Computed values

Ti3Pt3Ge2Si (#44) by optB88-vdW (remark: doubtful: it includes the strain energy of another functional's geometry) → E_form -0.88 eV/atom
BaAg2Ga3 (P6/mmm) by PBEsol → E_form -0.30 eV/atom